{"formula": "4H-SiC", "case": "interstitial Ti atom, 4H polytype, charge +3, spin 1/2, about Cs symmetry, nucleus: C with 4 Si at 1.84 to 1.89 Å, 3.92 Å from the atom with the most spin", "xc": "HSE06", "isotropic ¹³C hyperfine coupling constant [MHz]": 10.9, "¹³C anisotropic hyperfine parameter b (A∥ = a + 2b) [MHz]": 1.30, "site spin magnetisation (Voronoi-cell integration) [electrons]": 0.011, "local s-channel spin population (PAW-sphere projection) [electrons]": 0.002, "spin-up minus spin-down p occupation in the atom's PAW sphere [electrons]": 0.006}
{"formula": "C", "sg": "Fd3̄m, #227", "case": "C self-interstitial next to the C self-interstitial, charge -1, spin 1/2, about C1 symmetry, nucleus: C with 4 C at 1.53 to 1.55 Å, 2.4 Å from the atom with the most spin", "xc": "HSE06", "isotropic ¹³C hyperfine coupling constant [MHz]": 31.8, "¹³C anisotropic hyperfine parameter b (A∥ = a + 2b) [MHz]": 1.82, "site spin magnetisation (Voronoi-cell integration) [electrons]": 0.021, "local s-channel spin population (PAW-sphere projection) [electrons]": 0.004, "spin-up minus spin-down p occupation in the atom's PAW sphere [electrons]": 0.009}
{"formula": "c-Si", "case": "interstitial C atom next to an interstitial H atom, charge 0, spin 1/2, about C1 symmetry, nucleus: C with 1 H at 1.10 Å and 3 Si at 1.84 to 1.91 Å, part of the defect, 1.84 Å from the atom with the most spin", "xc": "DD-PBE0 on HSE06 geometries", "remark": "rough, as it's sensitive to the k-mesh", "isotropic ¹³C hyperfine coupling constant [MHz]": 5.31, "¹³C anisotropic hyperfine parameter b (A∥ = a + 2b) [MHz]": 1.89}
{"formula": "monoclinic ZrO₂", "case": "C replacing O next to an O vacancy defect, charge -1, spin 1/2, on the O site with 4 Zr at a mean 2.21 Å and the O site with 3 Zr at a mean 2.09 Å, about C1 symmetry, nucleus: C with 4 Zr at 2.10 to 2.19 Å, part of the defect, 4.38 Å from the atom with the most spin", "xc": "DD-PBE0 on HSE06 geometries", "isotropic ¹³C hyperfine coupling constant [MHz]": -0.49, "¹³C anisotropic hyperfine parameter b (A∥ = a + 2b) [MHz]": 3.31, "site spin magnetisation (Voronoi-cell integration) [electrons]": 0.046}
{"formula": "ferroelectric orthorhombic HfO₂", "case": "C replacing O, charge +1, spin 1/2, on the O site with 4 Hf at a mean 2.18 Å, about C1 symmetry, nucleus: C with 1 O at 1.44 Å and 4 Hf at 2.22 to 2.51 Å, part of the defect and with the most spin", "xc": "r²SCAN on HSE06 geometries", "remark": "the electron may be partly the host's own; in a test radical the isotropic part was over 25% off the all-electron value", "isotropic ¹³C hyperfine coupling constant [MHz]": 115, "¹³C anisotropic hyperfine parameter b (A∥ = a + 2b) [MHz]": 65.2}
{"formula": "α-Al₂O₃", "sg": "R3̄c, #167", "case": "C replacing Al next to an Al vacancy defect, charge 0, spin 1, about C1 symmetry, nucleus: C with 3 O at 1.28 to 1.29 Å, part of the defect, 6.52 Å from the atom with the most spin", "xc": "HSE06", "remark": "the ground state is unsure", "isotropic ¹³C hyperfine coupling constant [MHz]": 0.00, "¹³C anisotropic hyperfine parameter b (A∥ = a + 2b) [MHz]": 0.36, "site spin magnetisation (Voronoi-cell integration) [electrons]": 0.000}
{"formula": "α-quartz SiO2", "sg": "P3221", "case": "C on O's site next to Sn on Si's site, charge +1, spin 1/2, about C1 symmetry, nucleus: C with 2 O at 1.36 to 1.42 Å and 1 Si at 1.97 Å, part of the defect and with the most spin", "xc": "r²SCAN on HSE06 geometries", "remark": "this charge is never the stable one; in a test radical the isotropic part was over 25% off the all-electron value", "isotropic ¹³C hyperfine coupling constant [MHz]": 252, "¹³C anisotropic hyperfine parameter b (A∥ = a + 2b) [MHz]": 80.6}